DFT results

Formula	System	Functional	Remark	Mean reaction energy (from zero up to this coverage) [eV]	Mean reaction energy (from 4.8 per nm² up to this coverage) [eV]
initially bare Mo(110), after adsorbing 7.2 S per nm²	reaction 1/2 S2(g) → S(surface), 0.84 nm² cell	RPBE//r²SCAN+rVV10	r2SCAN+rVV10 missed its lab check	-3.12	-2.76